Formula; Symmetry; Theory; Remark; Energy of mixing from Mg2Mn3O8 and Co2Mn3O8 in the P63mc structure [meV/atom]
MgCoMn3O8; P63mc; HSE06 hybrid DFT; "not the ground state; doubtful: it includes the strain energy of another functional's geometry"; -68.39